Calculated properties

r2SCAN meta-GGA run on BiCuOSe (bismuth copper selenium oxide) in P4/nmm, No. 129 finished: square root of the per-axis mean-square displacement (MSD) of Bi at 0 K = 0.035 Å, square root of the per-axis mean-square displacement (MSD) of Cu at 0 K = 0.058 Å, square root of the per-axis mean-square displacement (MSD) of O at 0 K = 0.058 Å, square root of the per-axis mean-square displacement (MSD) of Se at 0 K = 0.044 Å
r2SCAN+U run on O6 Sr1 W2 in C2/m, No. 12, at 600 K finished: 50% thermal conductivity accumulation frequency at 100 nm grain size = 60 cm⁻¹, 90% thermal conductivity accumulation frequency at 100 nm grain size = 323 cm⁻¹